DFT (PBEsol) gives Al2In2PAs3 [R3m, no. 160] (shear strain of +3.38% between the [1-100] and [11-20] directions) a minimum optical phonon frequency ω_min at the Γ point (imaginary modes negative) of 41.09 cm^-1. PET-OMAD-S (machine-learned potential) gives VSrNO2 [Ima2, no. 46] (remark: doubtful: it relaxed to a cell whose proportions differ from the given one's by over 8%) a minimum optical phonon frequency ω_min at the Γ point (imaginary modes negative) of -403.8 cm^-1.